Within BEEF-vdW, Ga1 Ir1 La1 Sn2 (space group P4/nmm, #129) is found to have a magnetic moment per atom of 0.00 μ_B/atom.

Within r2SCAN+rVV10, Cd2 Cl2 S1 (space group P-3m1, #164) is found to have a magnetic moment per atom of 0.00 μ_B/atom.

O8 Sr1 Te3 (space group P4_2/m, #84) was studied in r2SCAN, where its magnetic moment per atom equals 0.00 μ_B/atom.

Mg1 Nd1 Ni4 (space group F-43m, #216) was studied in r2SCAN (remark: 4f moments left out), where its magnetic moment per atom equals 0.11 μ_B/atom.

Within r2SCAN, YAgPb (space group P-62m) is found to have a magnetic moment per atom of 0.00 μ_B/atom.

Within r2SCAN, ordered Mg0.5Zn0.5Pt (space group P4/mmm, #123) is found to have a magnetic moment per atom of 0.00 μ_B/atom.

La2Si (space group I4/mcm) was studied in PBE, where its magnetic moment per atom equals 0.33 μ_B/atom.

N4 Zr3 (space group P6_3/m, #176) was studied in r2SCAN, where its magnetic moment per atom equals 0.00 μ_B/atom.

Within r2SCAN, O3 Rb2 Sn1 (space group Cmcm, #63) is found to have a magnetic moment per atom of 0.00 μ_B/atom.

Within r2SCAN, Ac2 O4 Zn1 (space group Cmce, #64) is found to have a magnetic moment per atom of 0.00 μ_B/atom.

Within r2SCAN, NaCl-type LaO is found to have a magnetic moment per atom of 0.00 μ_B/atom.

Within r2SCAN, Al1 H5 Mg1 (space group C222_1, #20) is found to have a magnetic moment per atom of 0.00 μ_B/atom.